First-principles data

## (101̄0)-oriented hexagonal Zr₄GeC₃ surface in P6₃/mmc
r2SCAN results
surface energy: 1.99 J/m²

## orthorhombic SnO₂ in Fdd2
r2SCAN results
enthalpy of formation: -1.34 eV per atom
experimental value: SnO2 (P42/mnm): formation enthalpy -138.1 kcal/mol, or -1.996 eV/atom (291 K)

## wurtzite-stannite Cu₂MgSiSe₄
phonons at Γ and the response to a field (r²SCAN+rVV10) results
zero-frequency dielectric constant ε(0) given to AMSET: 8.9
effective polar-mode energy Epo: 35 meV

## (111)-oriented orthorhombic VCoB₃ surface in Cmcm, spin polarization neglected
r2SCAN results
surface energy: 2.64 J/m²

## ScInS3 in R3m
r²SCAN+rVV10 results
enthalpy of formation: -1.44 eV per atom

## tetragonal Ag₂HgSnTe₄ in I4̄
HSEsol results
enthalpy of formation: -0.22 eV per atom

## hexagonal TmNi₆Si₄ in P6̄m2
r2SCAN results
incompressibility: 190 GPa

## trigonal GaSiO₃ in P3̄1m, temperature: 300, mass of: Ga, mass: 27.0
Boltzmann equation in the hybrid HSE06, with Ga's mass set to 27 results
κC/(κP + κC) at T = 300 K (phonon BTE, HSE06, mass substitution on one element): 0.97 %
4ph share of the total scattering rate of heat-carrying phonons at 300 K (HSE06 phonon BTE, mass substitution on one element): 2.0 %
median mean free path for heat conduction at 300 K from the phonon Boltzmann equation with HSE06 and a modified mass for one element: 214.4 nm
κ_lat(300 K) along the a axis from the BTE with HSE06 force constants and mass substitution on one element: 81.57 W/m-K
BTE-calculated LTC along the b axis at 300 K using the HSE06 hybrid functional with one element assigned a different mass: 81.57 W/m-K
c-axis κL at 300 K (HSE06, phonon BTE, one element's mass modified): 35.56 W/m-K